Computed values

Crystal & Symmetry & Method & Remark & Enthalpy of mixing ΔH_mix with respect to pure Fm-3m nickel and Fm-3m copper [meV per atom] \\
\hline
L10 CuNi & P4/mmm & WC & doubtful: it includes the strain energy of another functional's geometry & 48.63 \\